Crystal, Symmetry, Theory, Remark, ΔHf [eV atom⁻¹]
intermetallic Sc2NbPt6Ni3, "C2/m, #12", SevenNet-l3i5 (machine-learned potential), -, -0.80
RuPdGaAl, F-43m, DFT-LDA, -, -0.65
intermetallic Zr8FeNi3, "P422, #89", AM05, doubtful: it includes the strain energy of another functional's geometry, -0.28
In4GeSb2Te, "I-42m, #121", DFT-LDA, -, -0.10
intermetallic MoPd, "Pmma, #51", rMS-RPBEl, -, -0.04
CuCdHgAs2O8, "P1, #1", DFT-LDA, doubtful: it includes the strain energy of another functional's geometry, -1.07
SrVNO2, "Ima2, #46", MS2, doubtful: it includes the strain energy of another functional's geometry, -2.18
Pb2GeSSe2, "I4mm, #107", LAK, doubtful: it includes the strain energy of another functional's geometry, -0.49
InMgF3, Pm-3m, GGA-PBEsol, -, -2.73
intermetallic Ta4WMo, "Amm2, #38", PET-OMat-S (machine-learned potential), -, -0.10
AuCuHgGeS4, "I-4, #82", GGA-PBEsol, -, -0.23
intermetallic In4Co, "I4/mmm, #139", BEEF-vdW, -, 0.16
intermetallic Mg3CuNi2In3, "P-62m, #189", HSE, -, -0.14
TaSi2C3, "P3m1, #156", GGA-PBEsol, -, 0.00
Y2Ge2O7, "P2_1/m, #11", DFT-LDA, doubtful: it includes the strain energy of another functional's geometry, -2.89
SnGe7C2, "I-4m2, #119", DFT-LDA, -, 0.56
intermetallic Zn4Pd2GaAl, "P-6m2, #187", GGA-PBEsol, -, -0.37
CsBiSeTe, R3m, r²SCAN, -, -0.81
intermetallic CaMgPd2Al2, "P-3m1, #164", PET-OMAD-S (machine-learned potential), -, -0.65
silver thallium aluminum selenide (AgTl4AlSe8), "P-42m, #111", r²SCAN+SOC, -, -0.37
intermetallic RhNi7, "Fm-3m, #225", GGA-PBEsol, -, 0.03
barium silver selenide (Ba2Ag2Se3), "C2/m, #12", r²SCAN, -, -1.41
intermetallic CaPtAl3, "I4mm, #107", TPSS, -, -0.62
Zr2Mg, I4/mmm, GGA-PBEsol, -, -0.01